Simulation summary

## ordered Mg0.5Zn0.5O(110) surface [P4/mmm, #123], 8.6 Å thick
PBE+D3 results
electron affinity: 3.42 eV

## rock-salt KF(001) surface, 21.2 Å thick
LDA results
electron affinity: 0.92 eV